According to r²SCAN+rVV10, the band of the bend of SiH bonded to three Si (4 modes per cell) at the reacting site after the step SiH3CH3(g) → SiH2CH3* + H* (at two bonded surface atoms (bare Si and bare Si)) on otherwise H-terminated Si(110) (1.3 nm² cell) (remark: not checked against measurements; this method's intensities are noisy on Si and Ge, and weak ones by twofold or more; the product may have lower forms) has a surface-normal component of the infrared intensity per cell of 2.1 km/mol. At the DFT (PBEsol) level, the band of the O-H stretch of OH bonded to Hf (one mode per cell) at the reacting site after the step O-HfCl3* + H2O → O-HfCl2(OH)* + HCl (earlier: HfCl4 binds at O-H and loses Cl as HCl) on α-cristobalite SiO2(101) surface with 4.9 single silanol groups per nm² (1.6 nm² cell) (remark: not checked against measurements; the product may have lower forms; rough, from few k-points) shows an in-plane IR intensity per cell (x + y) of 72 km/mol. At the rev-vdW-DF2 level, the band of the antisymmetric deformation of CH3 bonded to C (2 modes per cell) at the reacting site after the step OH* + EtSH → SEt* + H2O on hydroxylated (-111) surface of monoclinic HfO2 with 2.3 terminal OH/nm² and 2.3 bridging OH/nm² (1.3 nm² cell) (remark: not checked against measurements; the product may have lower forms) shows a surface-normal component of the infrared intensity per cell of 5.6 km/mol. At the DFT (PBEsol) level, the band of the antisymmetric C-H stretch of CH3 bonded to N (2 modes per cell) at the reacting site after the step N-H* + SiMe2(NMe2)2 → N-SiMe2(NMe2)* + HNMe2 on β-Si3N4(0001) functionalized with NH2 at 6.0/nm² and NH at 6.0/nm² (1.5 nm² cell) (remark: not checked against measurements; the product may have lower forms; rough, from few k-points) shows an in-plane IR intensity per cell (x + y) of 22 km/mol.